First-principles data

PBEsol gives LuNbO4 (C2/m) a lowest optical phonon at the zone centre (negative if imaginary) of 42.54 cm⁻¹.
MACE-MPA-0 (machine-learned potential) predicts that rhombohedral BaMg2Cu (R3m) has an elastic constant C44 of 12.31 GPa, a Poisson's ratio (Hill average) of 0.282, a longitudinal speed of sound in a polycrystal of 3.434 km/s, a transverse speed of sound in a polycrystal of 1.891 km/s and an elastic Debye temperature of 202.1 K.
SCAN gives ScTa2 (Fd-3m) a density of states within about 0.2 eV of the Fermi level of 2.022 states/eV per atom.
r2SCAN gives arsenopyrite-type FeAsTe (uniaxial strain ε = -2% along [010]) an energy relative to the unstrained cell of 6.472 meV/atom and a uniaxial stress, positive in tension of -5.899 GPa.
r2SCAN predicts that cubic sodium auride (NaAu) (Fm-3m) has a theoretical smallest direct gap of 1.872 eV.
r2SCAN gives tetragonal Al2ScPd3 (P4/mmm) a resistivity from phonons at 300 K (in the basal plane) of 12.02 μΩ cm, a resistivity from phonons at 300 K (along c) of 16.42 μΩ cm, an electron-phonon coupling constant λ of 0.454 and an electrons' mean free path at 300 K of 10.87 nm.
PBEsol gives NaCl-type mercuric selenide a density of states within about 0.4 eV of the Fermi level of 0.476 states/eV per atom and a highest zone-centre vibration of the computed cell of 161.4 cm⁻¹.
PBEsol gives tetragonal ordered Mg0.2Cd0.8O (I-4) a shear modulus (Hill average) of 20.79 GPa, a Young's modulus (Hill average) of 58.59 GPa, an elastic constant C11 of 128.7 GPa, an elastic constant C12 of 91.90 GPa and an elastic constant C13 of 101.8 GPa.
PBEsol gives tetragonal TaFePtPd (I-4m2) a volume of 14.3 Å³ per atom.
PBEsol gives monoclinic InGaSSe2 (Cc) (-1% (010) biaxial strain) (remark: doubtful) a static permittivity of 12.4.
PBEsol predicts that monoclinic K2PbI4 (C2/m) (in the Rb2PbI4 lattice) (remark: without LO-TO splitting) has a top optical phonon of 100 cm⁻¹.
PBEsol gives triclinic CaMgTl2BrCl5 (P1) a long-wavelength refractive index (mean over directions) of 1.953.